Task: estimate the rev-vdW-DF2 result for CHCHC(O)CHCCHC* + O* -> CCHC(O)CHCCHC* + OH* on Ru (0001) (remark: not checked against measurements).
Answer: ΔE_rxn (species adsorbed separately) 0.38 eV

Q: What does rev-vdW-DF2 give for Rh(CH2CHCH2)2* + O* -> Rh(CH2CHCH2)(CH2CHCH)* + OH* on Rh (111) (remark: this method puts whole depositions too far uphill)?
A: The ΔE_rxn (species adsorbed separately) is -0.21 eV.

Task: estimate the HSE06-D3(BJ)//r2SCAN+rVV10 result for the reaction SnH3* + H* → SnH2* + H2(g) (elimination from an adsorbed fragment; the group's H leaves with the other site's H) at the two atoms of one dimer (Ge-SnH3 and Ge-H) on otherwise H-terminated Si(001)-(2×1) (computational cell spanning 2.36 nm^2) (remark: not checked against measurements; the path's product lies well above the lowest).
Answer: reaction energy ΔE with the products at infinite separation 1.78 eV, reaction energy (to the adsorbed products, before desorption) 1.65 eV and ΔE_des (gaseous product) 0.13 eV

Task: estimate the rev-vdW-DF2 result for the loss of one H atom from adsorbed HCOOH to the W(110) surface, leaving COOH* and H* (remark: not checked against measurements).
Answer: ΔE_rxn (species adsorbed separately) -0.42 eV

Task: estimate the RPBE//rev-vdW-DF2 result for the formation of cyclo[CH2CHCHCHCHCH]* and H* from 1,3-cyclohexadiene adsorbed on Co(0001) (chd: 1,3-cyclohexadiene) (remark: not checked against measurements).
Answer: ΔE_rxn (species adsorbed separately) -0.37 eV

Q: What does RPBE//rev-vdW-DF2 give for SiH4* + I* -> SiH3* + HI* on Mo (110) (remark: not checked against measurements)?
A: The ΔE_rxn (species adsorbed separately) is 2.01 eV.

Task: estimate the r2SCAN+rVV10 result for the reaction O-[C3H9Si]* + CoCp2 → O-Co(C5H5)* + [C3H9Si]C5H5 (CoCp2 = bis(cyclopentadienyl)cobalt) at a full inhibitor layer of (dimethylamino)trimethylsilane (bound by SiMe3(NMe2) + H* → SiC3H9* + C2H7N; 0.7 per nm²) on methylated amorphous SiO2 with 2.8 Si-CH3/nm² and 1.4 OH/nm² (model of SiOCH) (1.45 nm² periodic slab model) (remark: not checked against measurements; its electronic state is in doubt; one patch of a glass that a learned potential made; the slab may have a lower form).
Answer: overall reaction energy, separated reactants to separated products 1.95 eV

Task: estimate the rev-vdW-DF2//r2SCAN+rVV10 result for the reaction H* + H* → H2(g) (recombinative desorption) at neighbouring atoms of two dimers in one row (Si-H and Si-H) on hydrogen-terminated Si(001)-2×1 surface with one antimony atom on the nearest equivalent top-layer site that is not bonded to the reacting site (Sb without H, 2.36 nm² supercell) (remark: not checked against measurements).
Answer: reaction energy with products at infinite separation 2.24 eV, ΔE(ads. products), pre-desorption reaction energy 2.16 eV and energy required to desorb the gaseous product 0.09 eV